First-principles data

## AlN(0001), with NH2 on three in four of the top Al atoms and NH3 on the rest, reaction N-H* + Mo(MeCp)(CO)2(NO) → N-Mo(CO)2(NO)* + MeCpH (Mo(MeCp)(CO)2(NO) = dicarbonyl(methylcyclopentadienyl)(nitrosyl)molybdenum), 1.00 nm² cell
ωB97M-V//r²SCAN+rVV10 results
remark: not checked against measurements; the gaseous product is hardly bound there; the polar slab has an unscreened field
final-state energy with products adsorbed, relative to reactants at infinite separation: 2.08 eV

## direct dissociation of CO* to adsorbed C and adsorbed O over Rh(111)
RPBE//rev-vdW-DF2 results
remark: not checked against measurements
reaction energy E_rxn, non-interacting separate adsorbates: 1.24 eV

## hydroxylated (-111) face of monoclinic-phase HfO₂ bearing 2.3 terminal and 2.3 bridging OH groups per square nanometer, Br atom (in Br2Hf; bonded to Hf) of the adsorbed product of the step O-H* + O-HfBr3* → (O)2HfBr2* + HBr (earlier: HfBr4 binds at O-H and loses Br as HBr), θ = 0.76 nm⁻²
PBEsol ΔSCF on r²SCAN+rVV10 geometries results
remark: its lab check passed, but had no case like this; the product may have lower forms
Br 3d5/2 binding energy (referenced to the vacuum level of the adsorbate-free surface, calibrated to one measured line): 73.90 eV

## amorphous SiO2 with 4.1 OH per nm², C atom (in C12H33HfN4; bonded to 2 H, N and C; C-N 1.48 Å, C-C 1.52 Å) of reacted Hf(NEtMe)4 (turned into C12H33HfN4 (with H from the slab, on O)), coverage 0.69 per nm²
r²SCAN on r²SCAN+rVV10 geometries results
remark: one small patch, and a learned potential made the glass; the surface is metastable, as it has a lower form; other products may be lower
initial-state Bader charge of C (no core hole): 0.38 e
Bader charge on C in the core-hole state, including the charge of the hole: -0.78 e
adsorbate Bader electron gain in the core-hole state (overstates charge transfer): 0.05

## SiGe (F-43m) with Al on 3.7% of the Ge sites (8.7×10²⁰ cm⁻³), ordered alloy, periodic array of neutral dopants, at the undoped r2SCAN lattice, no spin-orbit coupling
HSE06 on r²SCAN geometries results
remark: not checked against measurements
ratio of doped to pristine band group velocity at the Fermi level, with supercell folding corrected for: 0.99
spectral weight of the unfolded band at the Fermi surface: 93 %
fraction of the band's weight on aluminum at the Fermi surface: 3.3 %
replaced-atom character of the undoped band at the Fermi surface: 2.2 %

## CHCHC(a) → CHC(a) + CH(a) at the Si-terminated NiSi₂(111) surface
RPBE//rev-vdW-DF2 results
remark: a much lower path may exist
activation energy from the adsorbed reactant: 2.71 eV

## Ta (tantalum) [Im-3m, cubic], coherent (112) twin boundary, translated parallel to the fault from the ideal position, stretched 3% perpendicular to it at constant stress, mechanical work included
LDA on r²SCAN geometries results
remark: not checked against measurements
fault energy per unit area: 250 mJ/m²

## MoP₂ (molybdenum diphosphide) [Cmc2₁, orthorhombic], structure optimized with r2SCAN, axes chosen so that b > c > a
r²SCAN with spin–orbit coupling results
areal ballistic conductance for transport normal to the (111) plane: 0.166 ×10¹⁵ S/m²

## low-density a-InGaZnO₄ (ρ = 5.24 g/cm³), In atom (bonded to 6 O; 2.88 Å from the defect) at interstitial H (charge -1; as a hydroxyl; nearest metals Ga at 2.4 Å, Zn at 2.8 Å, In at 2.9 Å, Ga at 3.0 Å and Ga at 3.2 Å)
DFT-r2SCAN results
remark: not checked against measurements; a learned potential made the glass; it may ionize in a larger cell; metals trap two of the electrons, and in HSE06 such forms are almost never as stable as charge +1; includes a lasting rearrangement of the glass; without the cell's charged background, about 0.2 eV higher per unit of positive charge; with the core hole its sign may differ
ΔE_B(In 1s, initial state) with respect to the pristine-film In average: -0.25 eV
In 1s binding energy shift without final-state effects, relative to the same atom in the absence of the defect: -0.03 eV

## Al1 Ir1 [Pm-3m, cubic], antisite mixing between the sublattices, LRO parameter 0.91, ordered = 1, random = 0
DFT-PBEsol results
remark: a cell changed shape, which a film might not allow
smallest nearest-neighbour separation between aluminum atoms: 2.49 Å
minimum interatomic distance r_min for Al-Ir pairs: 2.33 Å
smallest nearest-neighbour separation between iridium atoms: 2.60 Å

## H + Sb system (two neutral atoms in free space), pair energy minus the sum of the isolated-atom energies, lowest state found
scalar-relativistic LDA results
remark: not checked against measurements
interaction energy at a separation of 0.05 Å: 9520.4 eV
interaction energy at a separation of 0.07 Å: 5942.5 eV
interaction energy at a separation of 0.1 Å: 3450.5 eV
interaction energy at a separation of 0.125 Å: 2385.5 eV
interaction energy at a separation of 0.15 Å: 1739.7 eV
interaction energy at a separation of 0.2 Å: 1036.8 eV

## reaction Ti(N(CH3)2)2(NH2)* + H* → Ti(N(CH3)2)(NH2)* + HN(CH3)2* on N/Ti-terminated TiN(100)
r²SCAN+rVV10//rev-vdW-DF2 results
remark: the same calculation in rev-vdW-DF2 missed its lab check; the saddle is only one stage's, and another may be higher; DFT didn't follow the whole path
barrier height from the separately adsorbed reactants: 1.54 eV

## Al₂O₃ on indium-terminated (001) InAs, O atom (bonded to 3 Al at 1.74 to 1.77 Å; 5.3 Å into the amorphous Al2O3 from the interface) in a stack
PBEsol ΔSCF on HSE06 geometries results
remark: atoms' shifts narrowly missed their lab check; one small model of the interface
O 1s core-electron binding energy shift (ΔCEBE), with the a-Al₂O₃ interior average set to zero: 0.64 eV
initial-state O 1s CLS (vs. a-Al₂O₃ interior average): 0.37 eV
final-state (relaxation) component of the O 1s chemical shift referenced to the mean peak position inside the amorphous Al₂O₃: 0.27 eV

## c-silicon, interstitial N atom, charge +1, C2v symmetry, local vibrational mode: the 2nd highest of 2
DFT-r2SCAN results
harmonic ¹⁴N → ¹⁵N isotope shift for the defect N atom: -21.7 1/cm

## clean Ru(0001), ordered monolayer of the phosphonic acid C11H25O3P (R-PO(OH)2 → RPO3H* + ½ H2, R = undecyl)
BEEF-vdW on rev-vdW-DF2 geometries results
remark: this kind of calculation missed its lab check
energetically most favorable coverage on a per-molecule basis (out of 3.17, 3.97 and 4.54): 3.97 molecules/nm²

## gas-phase silylation Pt(CH3)2(cod) + SiH4 → Pt(SiH3)(CH3)(cod) + CH4, cod: 1,5-cyclooctadiene
ωB97M-V//ωB97X-D3(BJ) results
remark: not checked against measurements
enthalpy change at 298 K from the separated reactants to the singlet activated complex of step 2 of 2: 69.9 kJ/mol